First-principles data

monoclinic Fe1 K6 S12 Sb5 (C2)
functional: r2SCAN+rVV10
B0: 20 GPa

Ta4S (P4/nmm)
functional: r2SCAN+D4
B0: 98 GPa

tetragonal Ba1 Nd2 O5 Pd1 (P4/mbm)
functional: r2SCAN+rVV10
B0: 138 GPa

orthorhombic Ba1 Li1 S3 Sc1 (Cmcm)
functional: r2SCAN meta-GGA
B0: 58 GPa

orthorhombic Mg5 Ni1 O6 (Amm2)
functional: r2SCAN+U
B0: 141 GPa

monoclinic Gd1 Hf2 N2 O4 Rb3 (C2/m)
functional: r2SCAN meta-GGA
B0: 97 GPa

orthorhombic Ag1 Al2 Cs1 Zn12 (Amm2)
functional: r2SCAN+rVV10
B0: 55 GPa

monoclinic I9 Os1 Re2 (P2₁/m)
functional: r2SCAN+rVV10
B0: 14 GPa

tetragonal Ca7 Cu8 Mg1 N8 (I4̄m2)
functional: r2SCAN meta-GGA
B0: 104 GPa

triclinic Hg10 Li1 Mo1 S8 Se4 (P1)
functional: r2SCAN+rVV10
B0: 46 GPa

trigonal Cl1 Ga1 Pt1 Te3 (P3̄m1)
functional: r2SCAN+D4
B0: 29 GPa

trigonal Cs4 O9 Pt3 Te2 (P31m)
functional: r2SCAN+rVV10
B0: 37 GPa

triclinic thorium diphosphate (P1̄)
functional: r2SCAN meta-GGA
B0: 32 GPa

monoclinic Cu1 N4 O12 Pd1 (P2₁)
functional: r2SCAN+U+rVV10
B0: 16 GPa

rhombohedral Au1 Rb3 Se2 (R3̄c)
functional: r2SCAN+rVV10
B0: 19 GPa

monoclinic Ag8 Al7 Mg1 O16 (C2/m)
functional: r2SCAN meta-GGA
B0: 169 GPa